Simulation summary

formula & symmetry & case & method & result \\
\hline
Hf₄FeCu₃ & Pmmm & (001)-plane biaxial strain: +2.4%, cell clamped out of plane & PET-OMat-S (machine-learned potential) & energy relative to the unstrained cell 16.52 meV/atom; mean in-plane stress, positive in tension 6.321 GPa \\
TaNb₆Co₆ & R3̄m & (101̄0)-plane biaxial strain: +1.5%, cell clamped out of plane & SevenNet-l3i5 (machine-learned potential) & energy relative to the unstrained cell 9.167 meV/atom; mean in-plane stress, positive in tension 6.556 GPa \\
Sn5SSe3Te & I4mm & -2% uniaxial strain along [001] & DFT-HSE06 & energy relative to the unstrained cell 3.005 meV/atom; uniaxial stress, positive in tension -1.802 GPa \\
pyrite-type PtO₂ & - & under biaxial strain of +1.2% in the (111) plane & MACE-MPA-0 (machine-learned potential) & energy relative to the unstrained cell 3.489 meV/atom; mean in-plane stress, positive in tension 4.393 GPa \\
OsRuRh₈ & P2/m & under biaxial strain of -1% in the (100) plane & PET-OMAD-S (machine-learned potential) & energy relative to the unstrained cell 5.469 meV/atom; mean in-plane stress, positive in tension -6.596 GPa \\
HgMg₂S₂Te & P3m1 & +0.5% [0001] uniaxial strain & vdW-DF3-opt1 & energy relative to the unstrained cell 0.088 meV/atom; uniaxial stress, positive in tension 0.280 GPa \\
Co₃NiCu₂ & P4mm & under biaxial strain of +0.5% in the (001) plane & PET-OMat-S (machine-learned potential) & energy relative to the unstrained cell 0.341 meV/atom; mean in-plane stress, positive in tension 0.967 GPa \\
ordered Si₀.₅Ge₀.₅ & P6̄m2 & under biaxial strain of +0.75% in the (101̄0) plane & Tersoff (force field) & energy relative to the unstrained cell 1.378 meV/atom; mean in-plane stress, positive in tension 1.370 GPa \\